Calculated properties

NaSn in P4/mmm, on the lattice of NaBi by WC -> average v_F 9.755 10⁵ m/s
hcp rhenium, at 7.5 GPa by PBEsol (remark: doubtful) -> average v_F 5.294 10⁵ m/s
cubic AgLi in Pm-3m, No. 221, constrained to the ScAg lattice by PBE (remark: doubtful) -> average v_F 8.973 10⁵ m/s
hexagonal Cu2TaTi in P-6m2, No. 187 by r2SCAN (remark: doubtful) -> average v_F 2.630 10⁵ m/s
orthorhombic SnCa in Cmcm, No. 63 by PBE (remark: doubtful) -> average v_F 4.094 10⁵ m/s
tetragonal PtCuIrRu in P4mm, No. 99 by PBEsol (remark: doubtful) -> average v_F 4.529 10⁵ m/s
hcp magnesium by PBE (remark: doubtful) -> average v_F 9.440 10⁵ m/s
L12 In3Y by r2SCAN -> average v_F 6.782 10⁵ m/s, Voigt–Reuss–Hill shear modulus 28.43 GPa, VRH Young's modulus 73.70 GPa, c11 97.73 GPa, c12 41.52 GPa, c44 28.65 GPa